Simulation summary

With LAK on r2SCAN geometries, we obtain for an O atom (bonded to 3 Ga; 3.80 Å from the defect) at interstitial H (charge +1; as a hydroxyl; nearest metals Zn at 2.5 Å, Zn at 2.5 Å, In at 2.6 Å, Zn at 2.7 Å and Ga at 3.1 Å) in amorphous InGaZnO4 (remark: such values missed their lab check; a learned potential made the glass; includes a lasting rearrangement of the glass) a quadrupole coupling C_Q of ¹⁷O of 3.56 MHz.